{"formula": "amorphous InGaZnO4 (cooled at 3 K/ps)", "case": "O atom (bonded to 1 In and 2 Ga; 3.71 Å from the defect) at interstitial H (charge -1; as a hydroxyl; nearest metals Ga at 2.4 Å, In at 2.5 Å, Zn at 2.6 Å, In at 2.6 Å and Ga at 3.5 Å)", "xc": "HSE06 on r2SCAN geometries", "remark": "such values missed their lab check; a learned potential made the glass; metals trap two of the electrons, and in HSE06 such forms are almost never as stable as charge +1; includes a lasting rearrangement of the glass", "C_Q (e²qQ/h) of ¹⁷O [MHz]": 6.12}